{"formula": "wurtzite aluminum nitride", "sg": "P6₃mc", "case": "(Y_Al–V_N) defect complex, charge 0, spin 1/2, about Cs symmetry, nucleus: Al with 4 N at 1.88 to 1.93 Å, 4.78 Å from the atom with the most spin", "xc": "r²SCAN on HSE06 geometries", "remark": "the isotropic part lacks core polarization", "isotropic ²⁷Al hyperfine coupling a [MHz]": 10.5, "axial ²⁷Al hyperfine coupling b (A∥ = a + 2b) [MHz]": 1.11}
{"formula": "alpha-Al2O3", "sg": "R-3c", "case": "C on Al's site next to Mg on Al's site, charge -1, spin 1/2, about C1 symmetry, nucleus: Al with 6 O at 1.82 to 2.12 Å, 3.18 Å from the atom with the most spin", "xc": "hybrid DFT (HSE06)", "remark": "the isotropic part lacks core polarization", "isotropic ²⁷Al hyperfine coupling a [MHz]": 21.4, "axial ²⁷Al hyperfine coupling b (A∥ = a + 2b) [MHz]": 1.92}